Simulation summary

Formula & Symmetry & System & Method & WF [eV] \\
\hline
intermetallic MnNi$_{3}$ & - & film, in (111) orientation,, ~8 Å thick, outermost Ni replaced by Co & PBE & 4.98 \\
nickeline (NiAs) & P63/mmc & (11-20) surface, 7.3 Å film & r2SCAN & 5.08 \\
CoB (cobalt monoboride) & Pnma & (001) face, 7.8 Å thick film & LDA & 5.39 \\
Fe4CoNi2 & R-3m & (0001) surface, 11.5 Å film & PBE & 3.93 \\
iron molybdenum silicide FeMoSi$_{2}$ & P2$_{1}$ & (100) face, 9.3 Å thick film & PBEsol & 3.94 \\
PdTe$_{2}$ (palladium ditelluride) & P$\bar{3}$m1 & (10$\bar{1}$0) face, 14.0 Å thick film & r2SCAN+rVV10 & 4.95 \\
intermetallic LuAuSn & F$\bar{4}$3m & (110) face, 7.0 Å thick film & PBEsol & 4.22 \\
intermetallic MoAl$_{12}$ & Im$\bar{3}$ & (001) face, 11.3 Å thick film & optB88-vdW & 4.09 \\
NbW2Mo & Imm2 & (010) surface, 9.1 Å film & rev-vdW-DF2 & 4.78 \\
InBi (indium monobismuthide) & P4/nmm & (001) face, 19.5 Å thick film & PBE & 4.11 \\
intermetallic WMo$_{3}$ & Cmmm & (010) face, 4.4 Å thick film & PBEsol & 4.54 \\
WMoGeSi$_{3}$ & Amm2 & (010) face, 9.1 Å thick film & PBEsol & 4.38 \\